DFT results

At the LC-ωPBE-D3(BJ)/SMD//B3LYP-D4 level, the aqueous cleavage of the Ge-O bond of GeF3-OSi(OH)3 (a cluster model of a silicate of Ge) by HF with H3O⁺ (3 further explicit waters, etchant at 1 mol/L, its parts already together, associative path) (remark: this method missed its lab check) shows a G(INT4, adduct) − G(separated reactants) at 25 °C of -4.8 kJ/mol, a ΔG of TS5 (Ge–O cleavage) vs. separated reactants at 25 °C of 16.6 kJ/mol and a Gibbs free energy change from the separated reactants to the product complex at 25 °C of 0.1 kJ/mol.
According to r2SCAN-D4/SMD//B3LYP-D4, the aqueous cleavage of the Si-N bond of SiF3-NHSiH3 (a cluster model of silicon nitride) by HF2⁻ with NH4⁺ (3 further explicit waters, etchant at 1 mol/L, its parts already together, associative path) (remark: this method missed its lab check) has a G(INT4, adduct) − G(separated reactants) at 25 °C of -57.7 kJ/mol and a ΔG of TS5 (Si–N cleavage) vs. separated reactants at 25 °C of -26.8 kJ/mol.
At the ωB97M-V/C-PCM//B3LYP-D4 level, cleavage of Ge-O in Ge(OH)F2-OSiH3 by aqueous H2O2, keeping the H2O2 O-O bond, cluster model of the SiGe oxide (3 extra explicit H2O, [etchant] = 1 M, associative pathway) (remark: this method missed its lab check) shows a G(INT4, adduct) − G(separated reactants) at 25 °C of 15.6 kJ/mol, a ΔG of TS5 (Ge–O cleavage) vs. separated reactants at 25 °C of 28.5 kJ/mol and a Gibbs free energy change from the separated reactants to the product complex at 25 °C of 20.9 kJ/mol.
At the r2SCAN-D4/SMD//B3LYP-D4 level, the H3PO4-facilitated splitting of the Si–N linkage of SiF3-NHSiF3 (a molecular model of silicon nitride) by water in aqueous media (3 extra explicit H2O, [etchant] = 1 M, associative pathway) (remark: this method missed its lab check) shows a G(INT4, adduct) − G(separated reactants) at 25 °C of -18.7 kJ/mol, a G(TS5) − G(separated reactants) for Si–O scission and H transfer at 25 °C of 18.5 kJ/mol, a free-energy difference at 25 °C (fifth intermediate, an adduct, minus separated reactants) of 0.0 kJ/mol, a Gibbs energy ΔG of transition state 6 (silicon–nitrogen bond cleavage) at 25 °C referenced to the reactants at infinite separation of 2.0 kJ/mol and a Gibbs free energy change from the separated reactants to the product complex at 25 °C of -32.7 kJ/mol.
According to ωB97M-V/SMD//B3LYP-D4, H3PO4-induced splitting of Zr(OH)3-OZr(OH)3 (ZrO2 model cluster) at its Zr–O bond under aqueous conditions (no further explicit waters, etchant at 1 mol/L, a path on which the metal first binds the new group) (remark: this method missed its lab check; includes the metal's uptake of water; the metal may hold too few waters; forms with a further bridge, which can be much lower, were left out) has a ΔG(INT4) vs. separated reactants, bond intact and a new non-water ligand on the metal, 25 °C of -75.2 kJ/mol, a ΔG of TS5 (Zr–O cleavage) vs. separated reactants at 25 °C of -34.7 kJ/mol and a Gibbs free energy change from the separated reactants to the product complex at 25 °C of -38.8 kJ/mol.
At the ωB97M-V/SMD//B3LYP-D4 level, the Ge–Si bond oxidation reaction between GeH(OH)2-SiH3 (cluster representation of SiGe) and the aqueous H2O2/HF system (microsolvated by 3 additional waters, 1 M etchant with its components preassociated, oxidation via a stepwise route) (remark: this method missed its lab check) shows a Gibbs energy of the fourth intermediate relative to the separated reactants (with the bond broken and nothing in its place, 25 °C) of 5.5 kJ/mol, a Gibbs energy of the fifth transition state relative to the separated reactants (Ge-O forms, O-O breaks and 3 H transfers, 25 °C) of 73.3 kJ/mol and a Gibbs free energy change from the separated reactants to the product complex at 25 °C of -443.3 kJ/mol.